Simulation summary

r²SCAN+rVV10 gives orthorhombic CsLaZnTe3 [Cmcm] (T/K = 300) a cubic-to-harmonic force ratio in percent at classical thermal displacements of 22, a percentage contribution of four-phonon processes to the scattering of heat-carrying phonons of 12 and a Wigner coherence term as a percentage of total κL of 11.